cubic SrCaOsH6 (space group F-43m) by HSE06 hybrid DFT -> conduction-band effective mass 0.73 m0
tin(IV) oxide (SnO2), 2D form by GGA-PBEsol -> conduction-band effective mass 0.35 m0